DFT results

According to GGA-PBEsol, Pb3ZrSn2O9 (No. 25) ((001) plane strained biaxially by +0.5%) has an energy relative to the unstrained cell of 0.526 meV/atom and a mean in-plane stress, positive in tension of 1.238 GPa. At the PET-OMat-S (machine-learned potential) level, Ge3Si3N8 (No. 44) (under uniaxial strain of -4.5% in the [100] direction, other dimensions fixed) shows an energy relative to the unstrained cell of 35.88 meV/atom and a uniaxial stress, positive in tension of -28.58 GPa. At the MACE-MPA-0 (machine-learned potential) level, Te (Pm-3m) (+1.5% biaxial strain in the (110) plane) shows an energy relative to the unstrained cell of 2.050 meV/atom and a mean in-plane stress, positive in tension of 0.676 GPa. At the LDA level, In5AlAs6 (P3m1) (-0.75% biaxial strain in the (0001) plane) shows an energy relative to the unstrained cell of 1.246 meV/atom and a mean in-plane stress, positive in tension of -0.983 GPa. According to PET-MAD-S 1.6 (machine-learned potential), Pb2SSe (No. 12) ((001) plane strained biaxially by +1%) has an energy relative to the unstrained cell of 1.578 meV/atom and a mean in-plane stress, positive in tension of 0.880 GPa. At the GGA-PBEsol level, ScPb2NbO6 (No. 38) ((001) plane strained biaxially by +2%) shows an energy relative to the unstrained cell of 7.843 meV/atom and a mean in-plane stress, positive in tension of 4.720 GPa. According to r²SCAN, an ultrathin sheet of TiSe2 (titanium diselenide) (ε_biax = +3% in plane) has an energy relative to the unstrained cell of 14.48 meV/atom and a mean in-plane stress, positive in tension of 2.233 N/m. At the r²SCAN level, Pb4HfZrSn2O12 (No. 38) ((100) plane strained biaxially by +1%) (remark: doubtful: it includes the strain energy of another functional's geometry) shows an energy relative to the unstrained cell of 1.388 meV/atom. At the SevenNet-l3i5 (machine-learned potential) level, SrCu2O3 (Cmmm) (-2% biaxial strain in the (001) plane) shows an energy relative to the unstrained cell of 12.65 meV/atom and a mean in-plane stress, positive in tension of -7.678 GPa. At the r²SCAN level, KCuH3 (No. 140) (under uniaxial strain of +2.4% in the [110] direction, other dimensions fixed) (remark: doubtful: the cells may differ in a second way, such as a distortion that only some of them made, so their differences needn't come from the stated change) shows an energy relative to the unstrained cell of -0.320 meV/atom and a uniaxial stress, positive in tension of 0.481 GPa. At the PET-MAD-S 1.6 (machine-learned potential) level, Ni4SiGe3 (No. 6) ((001) plane strained biaxially by +1%) shows an energy relative to the unstrained cell of 1.613 meV/atom and a mean in-plane stress, positive in tension of 1.952 GPa. At the MACE-MPA-0 (machine-learned potential) level, CoMnV2O7 (No. 5) (+1.5% uniaxial strain parallel to [010]) shows an energy relative to the unstrained cell of 0.664 meV/atom and a uniaxial stress, positive in tension of 1.118 GPa.